Within harmonic transition-state theory on rev-vdW-DF2, the reaction Ru(cymene)(chd)* → Ru(cyclo[CH2CHCHCHCHCH])(cymene)* + H* on Ru(0001) precovered with 5.7 CO per nm² (1.59 nm² cell, chd: 1,3-cyclohexadiene, cymene: p-cymene) (remark: this method missed its lab check on clean surfaces' barriers; any barrier to entering the layer is left out; may be too fast, as any rise to the separated fragments isn't counted) is found to have a log10 of the reaction probability per collision from the gas (300 °C, if the layer doesn't block it) of 0.0.

Within harmonic transition-state theory on RPBE//rev-vdW-DF2, the reaction IrCp(CO)2* → Ir(CO)2* + (Cp)* on Ir(111) precovered with 5.0 O per nm² (1.61 nm² cell) (remark: DFT didn't follow the whole path; may be too fast, as any rise to the separated fragments isn't counted) is found to have a log10 of the reaction probability per collision from the gas (300 °C, if the layer doesn't block it) of -6.5.

*HCOOH → *HCOO + *H on Mo(321) predosed with iodine to 5.4 atoms nm⁻² (slab area 1.11 × 10⁻¹⁴ cm² per cell) was studied in harmonic transition-state theory on r2SCAN+rVV10//rev-vdW-DF2 (remark: the same calculation in rev-vdW-DF2 missed its lab check on clean surfaces' barriers; any barrier to entering the layer is left out), where its log10 of the reaction probability per collision from the gas (300 °C, if the layer doesn't block it) equals -0.3.

Within harmonic transition-state theory on rev-vdW-DF2, the reaction RhCp(CO)2* → Rh(cyclo[CCHCHCHCH])(CO)2* + H* on Rh(211) precovered with 7.9 O per nm² (slab area 1.78 × 10⁻¹⁴ cm² per cell) (remark: this method missed its lab check on clean surfaces' barriers; the layer rearranges into a higher form than its reference, and a lower one may exist; may be too fast, as any rise to the separated fragments isn't counted) is found to have a log10 of the reaction probability per collision from the gas (300 °C, if the layer doesn't block it) of 0.0.